formula; space group; system; functional; remark; result
HfFeNiSi2; Cccm; -; SCAN; -; density of states within about 0.2 eV of the Fermi energy 0.462 states/eV per atom
Ta4W5; I4/mmm; -; HSE06; -; density of states within about 0.2 eV of the Fermi energy 0.532 states/eV per atom
SrBa2YTe4; P2/m; -; BEEF-vdW; -; density of states within about 0.2 eV of the Fermi energy 0.340 states/eV per atom
tetragonal TiRh; -; uniaxial strain ∥ [001]: +3%, transverse dimensions constant; TM; doubtful: the average over energy may be far from the value at the Fermi level itself, and can even change the other way; density of states within about 0.2 eV of the Fermi energy 1.215 states/eV per atom
SrNiPdGe; P-6m2; cell parameters taken from SrNiPdSi; BEEF-vdW; -; density of states within about 0.2 eV of the Fermi energy 0.579 states/eV per atom
CoIr3; Pm-3m; +2.4% biaxial strain in the (001) plane, other dimensions held; PBEsol+SOC; -; "density of states within about 0.2 eV of the Fermi energy 1.492 states/eV per atom; average band velocity magnitude at E_F 3.451 10⁵ m/s"
Pb2RuTaO6; P4/mmm; biaxially strained by +1% in the (110) plane; PBEsol; -; "density of states within about 0.2 eV of the Fermi energy 0.297 states/eV per atom; spin polarization near E_F -40.80 %; largest on-site spin moment 0.562 Bohr magnetons; strain energy 1.972 meV/atom; half-trace of the in-plane stress tensor (compression negative) 2.726 GPa"
Sr2Ni2As2N; C2/m; uniaxial strain ε = +2% along [001]; HSE06; -; density of states within about 0.2 eV of the Fermi energy 0.430 states/eV per atom
Ta3Re4Si; Pmmm; on the lattice of V3Re4Si; r2SCAN; -; density of states within about 0.2 eV of the Fermi energy 0.430 states/eV per atom
La2YO2; I4/mmm; -; MS-PBEl; -; density of states within about 0.2 eV of the Fermi energy 1.085 states/eV per atom
LaAg2Sn2; I4/mmm; -; LDA; -; density of states within about 0.2 eV of the Fermi energy 0.278 states/eV per atom
Fe4Ir; I4/m; -2.4% biaxial strain in the (100) plane; PBEsol; -; "density of states within about 0.2 eV of the Fermi energy 1.001 states/eV per atom; spin polarization near E_F 0.28 %; largest on-site spin moment 2.356 Bohr magnetons; half-trace of the in-plane stress tensor (compression negative) -7.892 GPa"
Ba2RuCdN; P4/mmm; cell parameters taken from Ba2RuZnN; GAM; -; density of states within about 0.2 eV of the Fermi energy 0.593 states/eV per atom
HfSiC2; Pmm2; -; r2SCAN+rVV10; -; "density of states within about 0.2 eV of the Fermi energy 0.342 states/eV per atom; average band velocity magnitude at E_F 6.128 10⁵ m/s"
GaSnBi; I4mm; biaxially strained by +1% in the (100) plane; SCAN; -; "density of states within about 0.2 eV of the Fermi energy 0.493 states/eV per atom; average band velocity magnitude at E_F 11.13 10⁵ m/s"
V4Mo3Ru; P4/mmm; -; r2SCAN; -; density of states within about 0.2 eV of the Fermi energy 0.573 states/eV per atom